CaAu2Se2 (P-3m1) | MACE-MPA-0 (machine-learned potential) | polycrystalline shear modulus in the Voigt-Reuss-Hill approximation: 10.02 GPa | aggregate Young's modulus Y (VRH): 27.72 GPa | C11: 89.73 GPa | C12: 62.48 GPa | C13: 11.77 GPa | C33: 47.69 GPa
Ba2AlNbO6 (barium aluminum niobate) (Fm-3m, #225) | GGA-PBEsol | polycrystalline shear modulus in the Voigt-Reuss-Hill approximation: 103.8 GPa | aggregate Young's modulus Y (VRH): 259.5 GPa | C11: 274.1 GPa | C12: 122.7 GPa | C44: 128.2 GPa
Mg3GeO (Pm-3m) | SOGGA | polycrystalline shear modulus in the Voigt-Reuss-Hill approximation: 62.42 GPa | aggregate Young's modulus Y (VRH): 149.6 GPa | C11: 165.0 GPa | C12: 41.56 GPa | C44: 62.89 GPa | Poisson's ratio (Hill): 0.199
Zr2IrNi3 (R-3m) | SevenNet-0 (machine-learned potential) | polycrystalline shear modulus in the Voigt-Reuss-Hill approximation: 48.79 GPa | aggregate Young's modulus Y (VRH): 134.4 GPa | C11: 267.7 GPa | C12: 155.2 GPa | C13: 140.9 GPa | C33: 238.0 GPa
CsBaP (P4/nmm) | PET-OMat-S+D3(BJ) (machine-learned potential) | polycrystalline shear modulus in the Voigt-Reuss-Hill approximation: 5.29 GPa | aggregate Young's modulus Y (VRH): 14.29 GPa | C11: 26.39 GPa | C12: 7.56 GPa | C13: 11.22 GPa | C33: 32.98 GPa
SrMg2As2 (I4/mmm) | GGA-PBEsol | polycrystalline shear modulus in the Voigt-Reuss-Hill approximation: 12.78 GPa | aggregate Young's modulus Y (VRH): 35.04 GPa | C11: 105.8 GPa | C12: 13.94 GPa | C13: 22.35 GPa
In4As2PSb (I-4) | PET-OMAD-S+D3(BJ) (machine-learned potential) | polycrystalline shear modulus in the Voigt-Reuss-Hill approximation: 24.54 GPa | aggregate Young's modulus Y (VRH): 64.34 GPa | C11: 77.45 GPa | C12: 46.98 GPa | C13: 46.09 GPa | C33: 77.04 GPa
AgCuO10Te4 (P-1, #2) | rVV10 | polycrystalline shear modulus in the Voigt-Reuss-Hill approximation: 24.20 GPa | aggregate Young's modulus Y (VRH): 61.64 GPa | highest spin moment of any atom: 0.503 μB | Poisson's ratio (Hill): 0.274
GaI6In2Na (R-3, #148) | PET-MAD-S 1.6 (machine-learned potential) | polycrystalline shear modulus in the Voigt-Reuss-Hill approximation: 3.02 GPa | aggregate Young's modulus Y (VRH): 8.40 GPa | C11: 18.33 GPa | C12: 12.75 GPa | C13: 10.20 GPa | C33: 14.75 GPa
Mo3C2P (R32) | PET-OMAD-S (machine-learned potential) | polycrystalline shear modulus in the Voigt-Reuss-Hill approximation: 165.9 GPa | aggregate Young's modulus Y (VRH): 418.4 GPa | maximum zone-centre phonon frequency ω_max of the modelled cell: 527.1 cm^-1 | excess enthalpy over a mechanical mixture of P-6m2 MoP and P-6m2 MoC: 209.9 meV/atom | Poisson's ratio (Hill): 0.261 | longitudinal sound velocity vl (polycrystalline): 7.912 km/s
AgRbSe2Zn (Cmme, #67) | HISS | polycrystalline shear modulus in the Voigt-Reuss-Hill approximation: 5.63 GPa | aggregate Young's modulus Y (VRH): 15.33 GPa | Poisson's ratio (Hill): 0.363 | longitudinal sound velocity vl (polycrystalline): 2.323 km/s | vt (polycrystal): 1.079 km/s | Debye characteristic temperature from elastic data: 118.2 K
SSc2Te2 (R-3m, #166) | HSE06+D3(BJ) | polycrystalline shear modulus in the Voigt-Reuss-Hill approximation: 33.84 GPa | aggregate Young's modulus Y (VRH): 80.24 GPa | C11: 103.6 GPa | C12: 20.41 GPa | C13: 16.73 GPa | C33: 73.36 GPa
C6CrNb2TaV2 (C2, #5) | MACE-MPA-0 (machine-learned potential) (remark: not the ground state) | polycrystalline shear modulus in the Voigt-Reuss-Hill approximation: 143.6 GPa | aggregate Young's modulus Y (VRH): 368.7 GPa | maximum zone-centre phonon frequency ω_max of the modelled cell: 693.9 cm^-1 | Poisson's ratio (Hill): 0.284 | longitudinal sound velocity vl (polycrystalline): 7.684 km/s | vt (polycrystal): 4.221 km/s
BrCaInO2 (C2/m, #12) | GGA-PBEsol | polycrystalline shear modulus in the Voigt-Reuss-Hill approximation: 20.52 GPa | aggregate Young's modulus Y (VRH): 55.26 GPa | Poisson's ratio (Hill): 0.347 | longitudinal sound velocity vl (polycrystalline): 4.296 km/s | vt (polycrystal): 2.080 km/s
Cu2MgSnTe4 (I-4, #82) | PET-MAD-S 1.6 (machine-learned potential) | polycrystalline shear modulus in the Voigt-Reuss-Hill approximation: 16.82 GPa | aggregate Young's modulus Y (VRH): 44.92 GPa | C11: 58.46 GPa | C12: 38.62 GPa | C13: 39.15 GPa | C33: 57.53 GPa
Ca2O6TiZr (C2/m, #12) | GGA-PBEsol | polycrystalline shear modulus in the Voigt-Reuss-Hill approximation: 92.11 GPa | aggregate Young's modulus Y (VRH): 235.1 GPa | Poisson's ratio (Hill): 0.276 | longitudinal sound velocity vl (polycrystalline): 8.257 km/s | vt (polycrystal): 4.592 km/s